formula	space group	system	functional	formation energy [eV/atom]
Hf2FeNi	No. 225	NSP calculation	r²SCAN	-0.22
KTiF4	P4/mmm	-	r2SCAN+U	-3.47
AgRuF6	P42/mcm	-	r2SCAN+rVV10	-1.85
Rb2Pt3Nb2O12	No. 12	-	r2SCAN+rVV10	-1.69
CrVSiO5	No. 15	-	r2SCAN+U	-2.70
SiNF	No. 198	-	r²SCAN	-1.95
CaCdSn	No. 186	-	GGA-PBE	-0.52
Cs3As	P63cm	-	r2SCAN+rVV10	-0.47
Y3UN4	No. 221	-	r²SCAN	-1.83
AlSi4C4N	R3m	-	HSEsol	-0.54
K2NiBr4	No. 139	-	r2SCAN+rVV10	-1.40
LiCrSi2O6 pyroxene	No. 15	-	r2SCAN+rVV10	-2.84
K2AgF4	P21/c	-	r²SCAN	-2.30
Na2HgSnSe4	No. 82	-	r2SCAN+rVV10	-0.73
NaCa2AuO4	No. 83	-	r²SCAN	-1.98
GdPaIr4	No. 216	-	r²SCAN	-0.80
ScBC	No. 187	-	r²SCAN	-0.67
312 MAX phase Ti3SnC2	-	-	r²SCAN	-0.89
RbCl2	No. 139	-	r²SCAN	-1.54
TlAg3O3	No. 189	-	r²SCAN	-0.19
double perovskite Sr2VMoO6	-	-	HSE	-2.70
CuNb3S6	No. 182	-	r2SCAN+rVV10	-1.16
CaFe3O4	No. 131	-	GGA-PBE	-1.48
V12Cr	No. 87	-	GGA-PBE	-0.01
Mg5As3H	R3m	-	r2SCAN+rVV10	-0.46
CsLaCdTe3	No. 63	-	GGA-PBE	-1.18
OsOBr	No. 59	-	r2SCAN+D3	-0.15
Li2FeCrO4	No. 25	-	r2SCAN+U	-2.15
LuTl3B	No. 221	-	r²SCAN	0.65
GaTaO4	Cmmm	-	GGA-PBEsol	-2.47
Mn2P3	No. 54	-	r²SCAN	-0.33
BaRh3Pb5	No. 191	-	r²SCAN	-0.26